formula, symmetry, system, functional, remark, result
AlCTi2, P63/mmc, "MAX phase, (0001)[2-1-10] shear, other stresses relaxed", PBEsol, -, true (Cauchy) shear stress when sheared by 15.8% 10.5 GPa; true (Cauchy) shear stress when sheared by 17.5% 9.69 GPa
β-gallia, -, "Mo-on-Ga substitution, charge +2, spin 1/2, on the Ga site with 6 O at a mean 2.00 Å, about Cs symmetry, nucleus: O with 1 Mo at 1.91 Å and 2 Ga at 1.93 Å, 1.91 Å from the atom with the most spin", HSE06, -, isotropic part of the ¹⁷O hyperfine tensor 3.38 MHz; anisotropic part b of the ¹⁷O hyperfine interaction (A∥ = a_iso + 2b) 1.98 MHz; CQ(¹⁷O) 3.81 MHz; nuclear quadrupole coupling asymmetry η 0.14; net spin within the atom's Voronoi cell -0.012 electrons; atomic s spin population ρs (PAW sphere) -0.001 electrons
bare Ta(110), -, "surface Ta atom (bonded to 10 Ta, and to 2 C of the adsorbate; 0.1 Å above the adsorbate-free surface's top heavy atom) beside reacted hexafluorobutadiene (split into 4 × F (on Ta) and C4F2 (on Ta)), coverage 0.81 per nm²", RPBE ΔSCF on r2SCAN+rVV10 geometries, "its lab check passed, but had no case like this; other products may be lower", "Ta 4f7/2 core-level binding energy (CLBE, Fermi-level reference, aligned to one measured peak) 22.12 eV; Ta 4f7/2 CLS relative to the substrate component 0.55 eV"
Si3H8* → SiH3SiHSiH3* + H* on Co/Si-terminated CoSi(100) with 3.2 Me-amd per nm², -, "1.56 nm² cell, Me-amd: N,N'-dimethylacetamidinate", harmonic transition-state theory on optB88-vdW//rev-vdW-DF2, "the same calculation in rev-vdW-DF2 missed its lab check on clean surfaces' barriers; it may split as it lands; the layer has a lower arrangement that the search missed; the barrier may be far too high, as the path may not begin at the reactant's lowest pose", log10 of the rate constant of the forward reaction in s⁻¹ at 200 °C -5.5; log10 of the rate constant of the forward reaction in s⁻¹ at 300 °C -2.6; log10 of the rate constant of the forward reaction in s⁻¹ at 400 °C -0.6
amorphous In-Ga-Zn oxide (In:Ga:Zn = 1:2:1), -, "Zn atom (neighbours O at 1.93, 2.05 and 2.31 Å; H at 1.60 Å; nearest metal Ga at 2.83 Å; 1.6 Å from the defect) at interstitial H (charge -1; as H on metal; nearest metals Zn at 1.6 Å, Zn at 1.8 Å, Zn at 2.9 Å, In at 3.3 Å and Ga at 3.5 Å)", r2SCAN, "such values missed their lab check; a learned potential made the glass; usually not the lowest form at this charge; includes a lasting rearrangement of the glass; the sign means little, as η is near 1", ⁶⁷Zn C_Q -27.9 MHz; asymmetry parameter of the nuclear quadrupole interaction 0.96
"Si(100)-(2×1), with one H on each dimer atom", -, "etch step I(g) → I (on its neighbour Si and a further Si), with the surface's Si-Si parted (the first reaction of I• near the Si-Si back bond of (*Si)2(*SiH)SiI), 1.18 nm² cell", r2SCAN+rVV10, without the halogen atom's spin-orbit coupling, "reaction ZPE change, ΔZPE_rxn (product minus separated reactants) -0.01 eV"
amorphous InZnO_x (In/Zn = 1/3), -, "H atom (neighbours Zn at 1.64 Å (which has 3 O), Zn at 1.65 Å (3 O); nearest O at 2.67 and 2.73 Å) at an O vacancy holding one H (charge -1; as H on metal; the missing O was bonded to 1 In and 3 Zn; nearest metals Zn at 1.9 Å, Zn at 2.0 Å, Zn at 2.1 Å, In at 2.2 Å and Zn at 3.1 Å)", HSE06 on r2SCAN geometries, "such values missed their lab check, which had only other elements; a learned potential made the glass; it may ionize in a larger cell; metals trap two of the electrons, and in HSE06 such forms are almost never as stable as charge +1", ²H quadrupolar coupling constant (C_Q) 0.085 MHz; asymmetry parameter of the nuclear quadrupole interaction 0.26
ordered In0.5Al0.5P, P-4m2, Hf-on-In substitution, HSE06, "spin-orbit coupling matters here, and is left out; less sure for a partly filled d or f shell; this method missed its lab check", charge-state transition level (+/0) referenced to the VBM 1.77 eV; charge-state transition level (+/0) under the CBM 0.50 eV